Calculated properties

Formula, Symmetry, Case, Theory, Result
WCrB₈, C2/m, "-4.5% equibiaxial strain in (100), other strain components zero", PET-OMat-S (machine-learned potential), total energy per atom referenced to zero strain 78.22 meV atom⁻¹; average in-plane stress (σxx + σyy)/2 (tensile > 0) -38.79 GPa
ZrTiO₄, I4̄m2, "-3% equibiaxial strain in (001), other strain components zero", GGA-PBE, total energy per atom referenced to zero strain 34.53 meV atom⁻¹; average in-plane stress (σxx + σyy)/2 (tensile > 0) -15.10 GPa
Sc₄AlN₅, R3̄m, -3.6% isotropic strain within the (0001) plane, GGA-PBE, total energy per atom referenced to zero strain 47.27 meV atom⁻¹; average in-plane stress (σxx + σyy)/2 (tensile > 0) -20.44 GPa
YBiTe2, P3m1, +5.4% shear strain between [1-100] and [0001], PBE+D3(BJ), total energy per atom referenced to zero strain 6.671 meV atom⁻¹; shearing stress (τ) 1.154 GPa
Fe₃PtNi₈, Pmmm, -1.5% isotropic strain within the (100) plane, PET-OMat-S (machine-learned potential), total energy per atom referenced to zero strain 4.206 meV atom⁻¹; average in-plane stress (σxx + σyy)/2 (tensile > 0) -3.989 GPa
Sn₂SiGeO₈, Pmmm, -0.5% isotropic strain within the (001) plane, PET-OMat-S+D3(BJ) (machine-learned potential), total energy per atom referenced to zero strain 0.955 meV atom⁻¹; average in-plane stress (σxx + σyy)/2 (tensile > 0) -2.909 GPa
anatase TiO2, I41/amd, "+3% biaxial strain in the (001) plane, other dimensions held", GFN1-xTB (tight binding), total energy per atom referenced to zero strain 18.55 meV atom⁻¹; average in-plane stress (σxx + σyy)/2 (tensile > 0) 8.885 GPa
ScInN₂, R3̄m, "+2% equibiaxial strain in (0001), other strain components zero", MACE-MPA-0 (machine-learned potential), total energy per atom referenced to zero strain 12.53 meV atom⁻¹; average in-plane stress (σxx + σyy)/2 (tensile > 0) 7.739 GPa